| crystal | system | functional | remark | result |
|---|---|---|---|---|
| amorphous In-Ga-Zn-O (In:Ga:Zn = 2:3:1) | O atom (bonded to 1 In, 1 Ga and 1 Zn; 1.85 Å from the defect) at interstitial H (charge -1; as a hydroxyl; nearest metals Ga at 2.4 Å, Ga at 2.8 Å, Zn at 2.8 Å, In at 2.9 Å and In at 3.1 Å) | LAK on r²SCAN geometries | such values missed their lab check; a learned potential made the glass; it may ionize in a larger cell; metals trap two of the electrons, and in HSE06 such forms are almost never as stable as charge +1; includes a lasting rearrangement of the glass | NQCC C_Q for ¹⁷O 2.76 MHz |
| amorphous indium zinc oxide with an atomic In:Zn ratio of 5:1 | O atom (bonded to 4 In; to 3 In without the defect; 2.63 Å from the defect) at an O vacancy holding two H (charge 0; as two H on metals; the missing O was bonded to 3 In; nearest metals In at 2.0 Å, In at 2.1 Å, In at 2.2 Å, In at 3.3 Å and Zn at 3.3 Å) | HSE06 on r²SCAN geometries | such values missed their lab check; a learned potential made the glass | NQCC C_Q for ¹⁷O 2.46 MHz |
| amorphous gallium zinc oxide with an atomic Ga:Zn ratio of 1:1 | O atom (bonded to 3 Ga and 1 Zn; to 2 Ga and 1 Zn without the defect; 2.47 Å from the defect) at an O vacancy holding one H (charge -1; as H on metal; the missing O was bonded to 2 Ga and 1 Zn; nearest metals Zn at 1.7 Å, Ga at 1.9 Å, Zn at 2.5 Å, Zn at 3.0 Å and Ga at 3.1 Å) | LAK on r²SCAN geometries | such values missed their lab check; a learned potential made the glass; metals trap two of the electrons; includes a lasting rearrangement of the glass; the sign means little, as η is near 1 | NQCC C_Q for ¹⁷O -3.44 MHz |
| amorphous indium gallium oxide with an atomic In:Ga ratio of 1:2 | O atom (bonded to 4 Ga; 2.77 Å from the defect) at an O vacancy holding one H (charge +1; as H on metal; the missing O was bonded to 1 In and 2 Ga; nearest metals Ga at 1.8 Å, Ga at 1.9 Å, In at 2.1 Å, Ga at 3.0 Å and Ga at 3.3 Å) | LAK on r²SCAN geometries | such values missed their lab check; a learned potential made the glass | NQCC C_Q for ¹⁷O -2.78 MHz |
| amorphous gallium zinc oxide with an atomic Ga:Zn ratio of 5:1 | O atom (bonded to 1 Ga and 2 Zn at 1.79 to 1.91 Å), quenched structure 7, no defects | r2SCAN | such values missed their lab check; a learned potential made the glass | NQCC C_Q for ¹⁷O 6.10 MHz; quadrupole asymmetry parameter η 0.22 |
| amorphous InGaZnO4 (cooled at 270 K/ps) | O atom (bonded to 2 In and 1 Zn; 3.93 Å from the defect) at interstitial H (charge +1; as a hydroxyl; nearest metals Zn at 2.3 Å, Zn at 2.6 Å, In at 2.7 Å, Ga at 2.7 Å and Zn at 2.7 Å) | HSE06 on r²SCAN geometries | such values missed their lab check; a learned potential made the glass | NQCC C_Q for ¹⁷O 2.66 MHz |
| amorphous In-Ga-Zn-O (In:Ga:Zn = 10:1:1) | O atom (bonded to 3 In; 2.93 Å from the defect) at an O vacancy holding one H (charge -1; as H on metal; the missing O was bonded to 2 In and 1 Ga; nearest metals In at 1.6 Å, In at 2.1 Å, Ga at 2.4 Å, Zn at 3.6 Å and In at 3.9 Å) | HSE06 on r²SCAN geometries | such values missed their lab check; a learned potential made the glass; it may ionize in a larger cell; metals trap two of the electrons, and in HSE06 such forms are almost never as stable as charge +1 | NQCC C_Q for ¹⁷O 6.05 MHz |
| amorphous In-Ga-Zn-O (In:Ga:Zn = 2:1:3) | O atom (bonded to 1 In and 2 Ga; 3.97 Å from the defect) at interstitial H (charge -1; as a hydroxyl; nearest metals Zn at 2.3 Å, Zn at 2.3 Å, Zn at 2.5 Å, Zn at 2.6 Å and Zn at 2.8 Å) | LAK on r²SCAN geometries | such values missed their lab check; a learned potential made the glass; metals trap two of the electrons, and in HSE06 such forms are almost never as stable as charge +1; includes a lasting rearrangement of the glass | NQCC C_Q for ¹⁷O 4.02 MHz |
| amorphous In-Zn oxide (In:Zn = 1:2) | O atom (bonded to 3 In and 1 Zn at 1.99 to 2.40 Å), defect-free, quenched sample 5 | r2SCAN | such values missed their lab check; a learned potential made the glass | NQCC C_Q for ¹⁷O -1.92 MHz; quadrupole asymmetry parameter η 0.45 |
| amorphous In-Ga-Zn-O (In:Ga:Zn = 3:1:1) | O atom (bonded to 4 In at 2.10 to 2.19 Å), quenched structure 5, no defects | r2SCAN | such values missed their lab check; a learned potential made the glass | NQCC C_Q for ¹⁷O -1.34 MHz; quadrupole asymmetry parameter η 0.63 |
| amorphous In-Ga-Zn oxide (In:Ga:Zn = 5:1:3) | O atom (bonded to 3 In and 1 Ga; 3.34 Å from the defect) at an O vacancy holding one H (charge -1; as H on metal; the missing O was bonded to 2 In and 2 Zn; nearest metals In at 1.7 Å, In at 2.0 Å, Zn at 2.3 Å, Zn at 2.9 Å and Ga at 3.6 Å) | r2SCAN | such values missed their lab check; a learned potential made the glass; it may ionize in a larger cell; metals trap two of the electrons, and in HSE06 such forms are almost never as stable as charge +1 | NQCC C_Q for ¹⁷O -2.68 MHz; quadrupole asymmetry parameter η 0.10 |
| amorphous In-Ga-Zn oxide (In:Ga:Zn = 2:1:2) | O atom (bonded to 1 In and 2 Ga at 1.89 to 2.17 Å), defect-free, quenched sample 6 | HSE06 on r²SCAN geometries | such values missed their lab check; a learned potential made the glass | NQCC C_Q for ¹⁷O 4.00 MHz |